First-principles data

WNi3Cu2 (P21/m)
functional: r2SCAN meta-GGA
magnetic moment: 0.0 μB per atom

D022-ordered CrNi3
functional: r2SCAN meta-GGA
magnetic moment: 0.1 μB per atom

BiAlRuTe5 (C2/m)
functional: r2SCAN+rVV10
magnetic moment: 0.0 μB per atom

Cr2Si (I4/mmm)
functional: r2SCAN+rVV10
magnetic moment: 0.0 μB per atom

BaCo4O5 (I-4)
functional: r2SCAN meta-GGA
magnetic moment: 0.0 μB per atom

Na2MgMoO4 (Pmn21)
functional: r2SCAN meta-GGA
magnetic moment: 0.0 μB per atom

HfTaNb2S2 (P4mm)
functional: MS2
magnetic moment: 0.0 μB per atom

Bi2SiS5 (P212121)
functional: r2SCAN+rVV10
magnetic moment: 0.0 μB per atom

(C2H5ON)(As4O6) (P-1)
functional: HSE06+D3
magnetic moment: 0.0 μB per atom

ZrV2O5 (Cmcm)
functional: HSE06 hybrid DFT
magnetic moment: 0.0 μB per atom

BaAl2Ge (Cmcm)
functional: r2SCAN meta-GGA
magnetic moment: 0.0 μB per atom

Sr2Mg3S5 (Cmc21)
functional: r2SCAN meta-GGA
magnetic moment: 0.0 μB per atom

Sn2NbSiS6 (P-1)
functional: r2SCAN+rVV10
remark: the magnetic order is undecided
magnetic moment: 0.0 μB per atom

Y2PtP2S (P1)
functional: r2SCAN+rVV10
magnetic moment: 0.0 μB per atom

Ra2RhO5 (Pnma)
functional: r2SCAN meta-GGA
magnetic moment: 0.0 μB per atom

TiTaO3 (C2)
functional: r2SCAN+U
magnetic moment: 0.0 μB per atom

Ti2WO7 (P2/c)
functional: r2SCAN+rVV10
magnetic moment: 0.0 μB per atom

CrSi (I41md)
functional: r2SCAN meta-GGA
magnetic moment: 0.0 μB per atom

CuAl2O4 (I41/amd)
functional: HSE06 hybrid DFT
magnetic moment: 0.0 μB per atom

BaSbSeS2 (P21/c)
functional: vdW-DF-cx
magnetic moment: 0.0 μB per atom

Y2ZnRuO6 (Pbcm)
functional: r2SCAN meta-GGA
remark: the magnetic order is undecided
magnetic moment: 0.0 μB per atom

TiGa3Si2 (P6/mmm)
functional: r2SCAN meta-GGA
magnetic moment: 0.0 μB per atom

Hg4PoTe3 (I-42m)
functional: r2SCAN+rVV10
magnetic moment: 0.0 μB per atom

Ni3MnFeGaO8 (R3m)
functional: r2SCAN+U
magnetic moment: 0.3 μB per atom

C1b MnAuSb
functional: r2SCAN+rVV10
magnetic moment: 0.0 μB per atom

La2ZnNiS5 (Pnma)
functional: r2SCAN+rVV10
magnetic moment: 0.0 μB per atom

TcAg2Zn (P-3m1)
functional: r2SCAN meta-GGA
remark: the magnetic order is undecided
magnetic moment: 0.0 μB per atom

WNiCu2 (Pmmn)
functional: r2SCAN meta-GGA
magnetic moment: 0.0 μB per atom

YInW2N6 (I41/a)
functional: r2SCAN meta-GGA
magnetic moment: 0.0 μB per atom

LiBe4N3 (R-3m)
functional: r2SCAN meta-GGA
magnetic moment: 0.0 μB per atom

HfTe3 (P21/m)
functional: rev-vdW-DF2
magnetic moment: 0.0 μB per atom

Ta2MoC2 (P4/nmm)
functional: r2SCAN meta-GGA
magnetic moment: 0.0 μB per atom